the reaction Al(N(CH3)2)2(acac)* → Al(N(CH3)2)(acac)* + N(CH3)2* on Al/Sc-terminated Al3Sc(111), acac: acetylacetonate
functional: r2SCAN+rVV10//rev-vdW-DF2
remark: the same calculation in rev-vdW-DF2 missed its lab check
activation energy from the adsorbed reactant: 0.95 eV
transition-state energy referenced to the vapour-phase reactant: -1.22 eV

reaction Ru(tmm)(CO)3(g) + H2(g) → Ru(s) + 2 C2H4(g) + 3 CO(g), tmm: trimethylenemethane
functional: CCSD(T) with measured sublimation enthalpies
heat of reaction at 298 K (ΔH): 1.69 eV